First-principles data

1. Sn3Te (space group P4/mmm): r2SCAN+rVV10 interband part of Im ε(ω) at a photon energy of 0.5 eV 71, interband part of Im ε(ω) at a photon energy of 0.75 eV 48, interband part of Im ε(ω) at a photon energy of 1 eV 39, interband part of Im ε(ω) at a photon energy of 1.25 eV 40, interband part of Im ε(ω) at a photon energy of 1.5 eV 51, interband part of Im ε(ω) at a photon energy of 2 eV 35
2. BaAl2 (space group Fd-3m): r²SCAN interband part of Im ε(ω) at a photon energy of 0.5 eV 39, interband part of Im ε(ω) at a photon energy of 0.75 eV 48, interband part of Im ε(ω) at a photon energy of 1 eV 35, interband part of Im ε(ω) at a photon energy of 1.25 eV 29, interband part of Im ε(ω) at a photon energy of 1.5 eV 30, interband part of Im ε(ω) at a photon energy of 2 eV 16
3. Sc3CuGa3Ge2 (space group P-62m): r²SCAN interband part of Im ε(ω) at a photon energy of 0.5 eV 27, interband part of Im ε(ω) at a photon energy of 0.75 eV 22, interband part of Im ε(ω) at a photon energy of 1 eV 33, interband part of Im ε(ω) at a photon energy of 1.25 eV 41, interband part of Im ε(ω) at a photon energy of 1.5 eV 33, interband part of Im ε(ω) at a photon energy of 2 eV 24
4. LaSc4Ag5 (space group P4/mmm): r²SCAN interband part of Im ε(ω) at a photon energy of 0.5 eV 92, interband part of Im ε(ω) at a photon energy of 0.75 eV 37, interband part of Im ε(ω) at a photon energy of 1 eV 17, interband part of Im ε(ω) at a photon energy of 1.25 eV 10, interband part of Im ε(ω) at a photon energy of 1.5 eV 10, interband part of Im ε(ω) at a photon energy of 2 eV 7.4
5. TmNi4As2 (space group P42/mnm): r²SCAN interband part of Im ε(ω) at a photon energy of 0.5 eV 100, interband part of Im ε(ω) at a photon energy of 0.75 eV 58, interband part of Im ε(ω) at a photon energy of 1 eV 28, interband part of Im ε(ω) at a photon energy of 1.25 eV 24, interband part of Im ε(ω) at a photon energy of 1.5 eV 19, interband part of Im ε(ω) at a photon energy of 2 eV 14
6. YNi2Al3 (space group P6/mmm): r²SCAN interband part of Im ε(ω) at a photon energy of 3 eV 16, interband part of Im ε(ω) at a photon energy of 5 eV 9.8
7. Zn17In2 (space group R-3m): r²SCAN interband part of Im ε(ω) at a photon energy of 0.5 eV 232, interband part of Im ε(ω) at a photon energy of 0.75 eV 119, interband part of Im ε(ω) at a photon energy of 1 eV 77, interband part of Im ε(ω) at a photon energy of 1.25 eV 61, interband part of Im ε(ω) at a photon energy of 1.5 eV 41, interband part of Im ε(ω) at a photon energy of 2 eV 24
8. La2RuIr3As4 (space group P-4m2): r²SCAN interband part of Im ε(ω) at a photon energy of 3 eV 12, interband part of Im ε(ω) at a photon energy of 5 eV 10
9. Nb2Te2S (space group P21/m): r²SCAN interband part of Im ε(ω) at a photon energy of 0.5 eV 33, interband part of Im ε(ω) at a photon energy of 0.75 eV 14, interband part of Im ε(ω) at a photon energy of 1 eV 8.9, interband part of Im ε(ω) at a photon energy of 1.25 eV 9.5, interband part of Im ε(ω) at a photon energy of 1.5 eV 9.4, interband part of Im ε(ω) at a photon energy of 2 eV 11
10. SnTa3S6 (space group P63/mcm): r²SCAN interband part of Im ε(ω) at a photon energy of 3 eV 8.6, interband part of Im ε(ω) at a photon energy of 5 eV 12
11. Hf6RuAs2 (space group P-62m): r²SCAN interband part of Im ε(ω) at a photon energy of 3 eV 15, interband part of Im ε(ω) at a photon energy of 5 eV 12
12. Pt2Cu3Zn (space group Cmmm): r²SCAN interband part of Im ε(ω) at a photon energy of 3 eV 11, interband part of Im ε(ω) at a photon energy of 5 eV 5.8
13. Au2BiAs (space group R-3m): r²SCAN interband part of Im ε(ω) at a photon energy of 0.5 eV 61, interband part of Im ε(ω) at a photon energy of 0.75 eV 79, interband part of Im ε(ω) at a photon energy of 1 eV 88, interband part of Im ε(ω) at a photon energy of 1.25 eV 50, interband part of Im ε(ω) at a photon energy of 1.5 eV 37, interband part of Im ε(ω) at a photon energy of 2 eV 24
14. Y2IrSi (space group Amm2): r²SCAN interband part of Im ε(ω) at a photon energy of 3 eV 9.4, interband part of Im ε(ω) at a photon energy of 5 eV 7.5
15. Y5Sb4Se (space group Immm): r2SCAN+rVV10 interband part of Im ε(ω) at a photon energy of 3 eV 10, interband part of Im ε(ω) at a photon energy of 5 eV 9.7
16. SrAu5Ge2 (space group Immm): r²SCAN interband part of Im ε(ω) at a photon energy of 0.5 eV 38, interband part of Im ε(ω) at a photon energy of 0.75 eV 36, interband part of Im ε(ω) at a photon energy of 1 eV 36, interband part of Im ε(ω) at a photon energy of 1.25 eV 23, interband part of Im ε(ω) at a photon energy of 1.5 eV 18, interband part of Im ε(ω) at a photon energy of 2 eV 21
17. HoMnGe (space group Pnma): r²SCAN interband part of Im ε(ω) at a photon energy of 3 eV 11, interband part of Im ε(ω) at a photon energy of 5 eV 9.1
18. Hf4Mn3Ru (space group P4/mmm): r²SCAN interband part of Im ε(ω) at a photon energy of 3 eV 21, interband part of Im ε(ω) at a photon energy of 5 eV 12
19. Y8GeBi3Te4 (space group R-3m): r2SCAN+rVV10 interband part of Im ε(ω) at a photon energy of 3 eV 8.3, interband part of Im ε(ω) at a photon energy of 5 eV 9.9
20. Mg2Ir3In (space group Cmmm): r²SCAN interband part of Im ε(ω) at a photon energy of 3 eV 10, interband part of Im ε(ω) at a photon energy of 5 eV 6.4
21. La2AgZn3In4 (space group P-4m2): r²SCAN interband part of Im ε(ω) at a photon energy of 3 eV 14, interband part of Im ε(ω) at a photon energy of 5 eV 6.2
22. TiTaRhPt (space group I-4m2): r²SCAN interband part of Im ε(ω) at a photon energy of 0.5 eV 35, interband part of Im ε(ω) at a photon energy of 0.75 eV 46, interband part of Im ε(ω) at a photon energy of 1 eV 50, interband part of Im ε(ω) at a photon energy of 1.25 eV 42, interband part of Im ε(ω) at a photon energy of 1.5 eV 30, interband part of Im ε(ω) at a photon energy of 2 eV 19
23. filled skutterudite YbFe4P12: r²SCAN interband part of Im ε(ω) at a photon energy of 3 eV 16, interband part of Im ε(ω) at a photon energy of 5 eV 20
24. CuCr4GeS8 (space group F-43m): r²SCAN interband part of Im ε(ω) at a photon energy of 3 eV 8.0, interband part of Im ε(ω) at a photon energy of 5 eV 6.8